B2GP-PLYP-D3(BJ)//ωB97X-D3(BJ) gives the gas-phase ion-pair formation e⁻ + InMeBr2 → InBr2⁻ + CH3⁺ + e⁻ (remark: not checked against measurements) a thermochemical threshold at 0 K of 8.97 eV. ωB97M-V//ωB97X-D3(BJ) predicts that the gas-phase dissociative electron attachment e⁻ + IrOCl2 → IrOCl⁻ + Cl (remark: not checked against measurements; a ground state's spin is unsure) has a thermochemical threshold at 0 K of 0.29 eV. B2GP-PLYP-D3(BJ)//ωB97X-D3(BJ) predicts that the gas-phase ion-pair formation e⁻ + ZnMe(NMe2) → ZnMe⁺ + NMe2⁻ + e⁻ (remark: not checked against measurements) has a thermochemical threshold at 0 K of 9.75 eV. B2GP-PLYP-D3(BJ)//ωB97X-D3(BJ) predicts that the gas-phase dissociative electron attachment e⁻ + GeMe → Ge + CH3⁻ (remark: not checked against measurements; an atom's spin-orbit lowering may be too small) has a thermochemical threshold at 0 K of 2.61 eV.